wurtzite-structure GaN with 50% of its cation sites occupied by Sc, (0001)-oriented film at +1% biaxial strain, single Ga<sub>24</sub>Sc<sub>24</sub>N<sub>48</sub> special quasirandom structure, monodomain / r²SCAN+rVV10 (remark: not checked against measurements) / e33 3.26 C/m2 / e31 -0.63 C/m2 / e15 -0.14 C/m2 / effective e<sub>31</sub> of a clamped film -3.79 C/m2
Hf<sub>0.5</sub>Zr<sub>0.5</sub>O<sub>2</sub> (polar orthorhombic Pca2₁) doped with Er on 6.25% of the cation sublattice and charge-balanced by vacancies on 1.56% of O sites, ε<sub>biax</sub> = -2%, (001) film, one Hf<sub>15</sub>Zr<sub>15</sub>Er<sub>2</sub>O<sub>63</sub> SQS, monodomain, axes: 1 long, 3 along P (P = 0 in fluorite) / r2SCAN (remark: not checked against measurements) / e33 -0.66 C/m2 / e31 -0.68 C/m2 / e32 -1.59 C/m2 / e15 -0.01 C/m2 / e24 0.79 C/m2
wurtzite AlN, (0001) film at 0% biaxial strain, single domain / r²SCAN+rVV10 (remark: not checked against measurements) / e33 1.51 C/m2 / e31 -0.60 C/m2 / e15 -0.32 C/m2 / effective e<sub>31</sub> of a clamped film -1.02 C/m2
wurtzite Al0.67Sc0.33N with Ga on 8.33% of the cation sites, (0001) film at 0% biaxial strain, one quasi-random Al28Sc16Ga4N48 cell, single domain / LDA (remark: not checked against measurements) / e33 2.76 C/m2 / e31 -0.80 C/m2 / e15 -0.27 C/m2 / effective e<sub>31</sub> of a clamped film -2.82 C/m2
hexagonal wurtzite AlN containing indium on 8.33% of cation sites, arranged as whole columns along [0001], Al<sub>44</sub>In<sub>4</sub>N<sub>48</sub> supercell, cell relaxed to zero stress, no domain walls / r²SCAN+rVV10 (remark: not checked against measurements) / e33 1.44 C/m2 / e31 -0.60 C/m2 / e15 -0.34 C/m2 / effective e<sub>31</sub> of a clamped film -1.00 C/m2
wurtzite Al<sub>0.75</sub>Sc<sub>0.25</sub>N in which Zn replaces 2.08% of the cations and O replaces 2.08% of the anions, σ = 0, monodomain, single SQS configuration, Al<sub>35</sub>Sc<sub>12</sub>ZnN<sub>47</sub>O / r²SCAN+rVV10 (remark: not checked against measurements) / e33 2.24 C/m2 / e31 -0.72 C/m2 / e15 -0.29 C/m2 / effective e<sub>31</sub> of a clamped film -1.89 C/m2
polar orthorhombic (Pca21) ZrO2 with Y on 6.25% of the cation sites, Si on 3.12% of the cation sites and compensating vacancies on 1.56% of the O sites, stress-free, one quasi-random Zr29Y2SiO63 cell, single domain, axis 1 the long one and 3 along the polarization as counted from fluorite / HSE06 (remark: not checked against measurements; functionals disagree widely) / e33 -0.60 C/m2
wz-GaN:Mg,Ta with 25% Mg and 12.5% Ta as percentages of all cation sites, σ = 0, monodomain, single SQS configuration, Ga<sub>30</sub>Mg<sub>12</sub>Ta<sub>6</sub>N<sub>48</sub> / r²SCAN+rVV10 (remark: not checked against measurements) / e33 1.26 C/m2 / e31 -0.42 C/m2 / e15 -0.26 C/m2 / effective e<sub>31</sub> of a clamped film -0.91 C/m2
layer-ordered wurtzite AlN with Y on 16.7% of cation sites, all in every second (0001) cation layer, Al<sub>40</sub>Y<sub>8</sub>N<sub>48</sub> supercell, cell relaxed to zero stress, no domain walls / LDA (remark: not checked against measurements) / e33 1.75 C/m2 / e31 -0.64 C/m2 / e15 -0.44 C/m2 / effective e<sub>31</sub> of a clamped film -1.38 C/m2
wurtzite-structure BeO with 16.7% of its cation sites occupied by Zn, σ = 0, monodomain, single SQS configuration, Be<sub>40</sub>Zn<sub>8</sub>O<sub>48</sub> / PBEsol (remark: not checked against measurements) / e33 0.52 C/m2 / e31 -0.31 C/m2 / e15 -0.16 C/m2 / effective e<sub>31</sub> of a clamped film -0.45 C/m2
polar orthorhombic (Pca21) Hf0.5Zr0.5O2 with Bi on 12.5% of the cation sites and compensating vacancies on 3.12% of the O sites, stress-free, one quasi-random Hf14Zr14Bi4O62 cell, single domain, axis 1 the long one and 3 along the polarization as counted from fluorite / HSE06 (remark: not checked against measurements) / e33 -1.51 C/m2 / e31 -2.25 C/m2 / e32 -1.65 C/m2 / e15 -0.49 C/m2 / e24 0.49 C/m2
wurtzite GaN with Ca on 16.7% of the cation sites and Si on 16.7% of the cation sites, (0001) film at +2% biaxial strain, one quasi-random Ga32Ca8Si8N48 cell, single domain / r2SCAN (remark: not checked against measurements) / e33 0.99 C/m2 / e31 -0.21 C/m2 / e15 -0.15 C/m2 / effective e<sub>31</sub> of a clamped film -0.55 C/m2
Hf-doped wurtzite AlN with Hf on 6.25% of cation sites and charge-compensating vacancies on 2.08% of cation sites, (0001)-oriented film at +3% biaxial strain, single Al<sub>44</sub>Hf<sub>3</sub>N<sub>48</sub> special quasirandom structure, monodomain / PBEsol (remark: not checked against measurements) / e33 2.76 C/m2 / e31 -0.48 C/m2 / e15 -0.15 C/m2 / effective e<sub>31</sub> of a clamped film -1.94 C/m2
wz-AlN:Be,Si with 4.17% Be and 4.17% Si as percentages of all cation sites, σ = 0, monodomain, single SQS configuration, Al<sub>44</sub>Be<sub>2</sub>Si<sub>2</sub>N<sub>48</sub> / LDA (remark: not checked against measurements) / e33 1.61 C/m2 / e31 -0.64 C/m2 / e15 -0.33 C/m2 / effective e<sub>31</sub> of a clamped film -1.12 C/m2
wz-GaN:Mg,Nb with 33.3% Mg and 16.7% Nb as percentages of all cation sites, σ = 0, monodomain, single SQS configuration, Ga<sub>24</sub>Mg<sub>16</sub>Nb<sub>8</sub>N<sub>48</sub> / r²SCAN+rVV10 (remark: not checked against measurements) / e33 1.79 C/m2 / e31 -0.42 C/m2 / e15 -0.20 C/m2 / effective e<sub>31</sub> of a clamped film -1.31 C/m2
HfO<sub>2</sub> (polar orthorhombic Pca2₁) doped with Sr on 6.25% of the cation sublattice and charge-balanced by vacancies on 3.12% of O sites, ε<sub>biax</sub> = -2%, (001) film, one Hf<sub>30</sub>Sr<sub>2</sub>O<sub>62</sub> SQS, monodomain, axes: 1 long, 3 along P (P = 0 in fluorite) / LDA (remark: not checked against measurements) / e33 -1.12 C/m2 / e31 -0.60 C/m2 / e32 -1.71 C/m2 / e15 0.02 C/m2 / e24 0.61 C/m2